Calculated properties

CdGaPSe in R3m by AM05 -> V/N 23.9 A^3/atom